Calculated properties

Formula  Space group  System  Theory  Remark  Result
tetragonal PtRu2W  P4/mmm, tetragonal  -  PBEsol  -  DOS near EF (about ±0.4 eV) 0.589 states/eV per atom
rhombohedral V9W4  R-3m, rhombohedral  neutral vacancy on the W sublattice (15-fold site), 52-atom host supercell  r2SCAN+SOC  -  DOS near EF (about ±0.4 eV) 0.875 states/eV per atom
monoclinic NiRhY4  C2/c, monoclinic  -  r2SCAN  -  DOS near EF (about ±0.4 eV) 0.985 states/eV per atom
hexagonal Cu15Ni  P-6m2, hexagonal  neutral vacancy on the Cu sublattice (site 2 of 5), 48-atom host supercell  r2SCAN  -  DOS near EF (about ±0.4 eV) 0.357 states/eV per atom
hexagonal CePdSb  P63/mmc, hexagonal  Pd-site Ag, 12.5% Ag doping  SCAN+rVV10  -  DOS near EF (about ±0.4 eV) 0.790 states/eV per atom; electron spin polarization in an energy window around EF 68.85 %; total magnetic moment per cell 9.097 μ_B; largest single-site spin moment (m_max) 1.023 μ_B
tetragonal Ta2Ti  I4/mmm, tetragonal  Ta-site Hf, substitution level 1/18  HSE06  -  DOS near EF (about ±0.4 eV) 1.210 states/eV per atom
CrB-type yttrium monosilicide  -  Si-site Sn, substitution level 1/16  mBEEF  -  DOS near EF (about ±0.4 eV) 0.492 states/eV per atom
Ir8SeO15  R3  -  HSE06  -  DOS near EF (about ±0.4 eV) 0.426 states/eV per atom
orthorhombic Fe2Pt3  Fdd2, orthorhombic  -  PBEsol  -  DOS near EF (about ±0.4 eV) 0.873 states/eV per atom; electron spin polarization in an energy window around EF -42.85 %; largest single-site spin moment (m_max) 3.021 μ_B
HfZr3V4C6N2  Pm  -  HISS+SOC  doubtful: the cells may differ in a second way, such as a distortion that only some of them made, so their differences needn't come from the stated change  DOS near EF (about ±0.4 eV) 0.288 states/eV per atom
tetragonal AlCaZn3  I4mm, tetragonal  Zn-site In (4-fold site), substitution level 1/15  HSE06  -  DOS near EF (about ±0.4 eV) 0.352 states/eV per atom
VPd9Al2  P4/mmm  Co substituting for Pd (site 1 of 4), 1 in 36  PBEsol  -  DOS near EF (about ±0.4 eV) 0.643 states/eV per atom; electron spin polarization in an energy window around EF -11.95 %; total magnetic moment per cell 1.445 μ_B; largest single-site spin moment (m_max) 1.472 μ_B